Computed values

[HISS] In-site Hf near the a-HfO2/a-In2O3 interface, layer: amorphous In2O3, distance from interface 1: 1.6 Å, bonded atoms: 6 O (remark: one site in one model; shallow levels aren't counted): only stable charge state within the gap of amorphous In2O3 = 1 e